DFT (PBE) run on LuLaTe6, ultrathin sheet, +1.5% biaxial strain in its plane finished: energy difference ΔE with respect to the unstrained lattice = 5.571 meV/atom, mean in-plane stress (σxx + σyy)/2 (negative in compression) = 2.401 N/m
DFT (PBE) run on Ca3Hg3As2P [P-6] finished: unit-cell parameter a = 7.725 Å, lattice constant c = 4.249 Å, theoretical density = 6.827 g/cm³, average nearest-neighbour interatomic distance = 2.971 Å
r2SCAN0 run on Cd2Hg2ZnTe5 [Imm2] finished: computed smallest direct gap = 1.649 eV
DFT (PBE) run on Ti2AgIn [P4mm], +2% uniaxial strain along [100] finished: DOS within ~0.2 eV of EF = 0.868 states/eV per atom, average band velocity magnitude at EF = 2.908 10⁵ m/s
DFT (PBE) run on Sn3Ge2SiN8 [Pm], -1.5% uniaxial strain along [100] finished: average volume per atom = 14 A^3/atom
DFT-LDA run on MoZrSe4 [P-6m2], +1% biaxial strain in the (0001) plane finished: energy difference ΔE with respect to the unstrained lattice = 2.606 meV/atom, mean in-plane stress σ∥ (positive = tensile) = 1.841 GPa
DFT-LDA run on Mn3AlC [Pm-3m] finished: DOS within ~0.2 eV of EF = 0.770 states/eV per atom, spin polarization near the Fermi level = -42.33 %, maximum site-projected spin moment = 1.425 μB [measured: ordered moment 1.25 μB (perovskite type, for Mn)]
DFT (PBEsol) run on NdAuOS [P4/nmm] finished: computed bandgap = 0.0 eV